crystal; space group; case; theory; remark; result
BaAlSiH; P3m1; at 600 K; r²SCAN; -; "50% thermal conductivity accumulation frequency 53 cm-1; 90% thermal conductivity accumulation frequency 209 cm-1"
orthorhombic CoVO4; Cmcm; -; r²SCAN+U; -; "highest phonon frequency ω_max 1018 cm-1; highest long-wavelength LO phonon frequency ωLO 1015 cm-1; average phonon frequency 452 cm-1; TD derived from the average phonon frequency 868 K; widest gap in the phonon density of states 99 cm-1; zero-point vibrational energy (ZPVE) 84.1 meV atom⁻¹"
orthorhombic Ba2SrBi2; Cmc21; electrons; r²SCAN+SOC; The undoped crystal's own electrons and holes change the coefficient by 10 μV/K or more up to 10¹⁸ per cm³ at 900 K, and the second set's often at heavier doping and lower temperature too. Those values hang on the gap, and on giving electrons and holes the same relaxation time. r2SCAN usually makes a gap too narrow. HSE06 gives these bands a gap of 0.88 eV; "absolute Seebeck coefficient S(T = 600 K) at doping level N = 1e+18 cm⁻³ -473 μV/K; absolute Seebeck coefficient S(T = 600 K) at doping level N = 1e+19 cm⁻³ -280 μV/K; absolute Seebeck coefficient S(T = 600 K) at doping level N = 1e+20 cm⁻³ -118 μV/K; absolute Seebeck coefficient S(T = 600 K) at doping level N = 1e+21 cm⁻³ -55 μV/K"
orthorhombic C8H4N4O2Pb; C2221; electrons; r²SCAN+SOC; The electrons are so heavy that they may hop rather than move in bands, which the calculation assumes; "(S²σ/τ)_max at room temperature 3.4 ×10¹⁰ W/(m K² s); (S²σ/τ)_max at T = 600 K 3.0 ×10¹⁰ W/(m K² s); (S²σ/τ)_max at T = 900 K 2.7 ×10¹⁰ W/(m K² s)"
Sr5Bi2O2; P4/mmm; holes; HSE06+SOC; -; "(S²σ/τ)_max at room temperature 3.4 ×10¹⁰ W/(m K² s); (S²σ/τ)_max at T = 600 K 11 ×10¹⁰ W/(m K² s); (S²σ/τ)_max at T = 900 K 19 ×10¹⁰ W/(m K² s)"
orthorhombic ScVCo2Sb2; Pmn21; 300 K; r²SCAN; -; "κL along a in a single 100 nm grain 6.8 W m⁻¹ K⁻¹; lattice thermal conductivity along the b axis within a single 100 nm grain 5.3 W m⁻¹ K⁻¹; c-axis κph within one 100 nm crystallite 7.2 W m⁻¹ K⁻¹"
orthorhombic AgIn2SbTe2; Cmc21; -; r²SCAN+rVV10 and r²SCAN; signs depend on the cell's orientation; "d15 coefficient -3.7 pC/N; d24 coefficient 8.0 pC/N; d31 coefficient -0.8 pC/N; d32 coefficient -0.4 pC/N; d33 coefficient -2.1 pC/N"
SrCaSn2Te4; P2/m; -; r²SCAN+rVV10; -; "rms vibrational amplitude of strontium along a single axis at T = 298 K 0.109 angstrom; rms vibrational amplitude of calcium along a single axis at T = 298 K 0.117 angstrom; rms vibrational amplitude of tin along a single axis at T = 298 K 0.137 angstrom; rms vibrational amplitude of tellurium along a single axis at T = 298 K 0.108 angstrom"
SnTeSe4; C2/m; -; r²SCAN+rVV10; -; "average on-site force constant of Sn 134 N/m; average on-site force constant of Te 122 N/m; average on-site force constant of Se 86 N/m"
rhombohedral MoTeS; R3m; -; r²SCAN+rVV10 and r²SCAN; -; "dimensionless Fröhlich coupling strength for electrons 0.077; polaron binding energy E_pol (electron) 1.9 meV; electron polaron effective mass 0.64 m_e; valence-band Fröhlich constant 0.095; hole polaron binding energy 2.4 meV; hole-polaron mass m_pol 0.95 m_e"
cubic double perovskite Sr2GaSbO6; -; -; r²SCAN; "has imaginary modes; without LO-TO splitting"; highest phonon wavenumber at q = 0 (without LO–TO splitting) 816 cm-1
tetragonal Sn4GeTe5; I4; -; HSE06+SOC; -; "undoped Seebeck coefficient at room temperature 107 μV/K; undoped Seebeck coefficient at 600 K 102 μV/K; undoped Seebeck coefficient at 900 K 78 μV/K"